DFT results

BaMoO3 in P6_3/mmc, neutral O-site vacancy (site 1 of 2), 40-atom host supercell, chemical potentials taken from the elemental phases by optPBE-vdW (remark: doubtful: it includes the strain energy of another functional's geometry) => defect formation energy 5.95 eV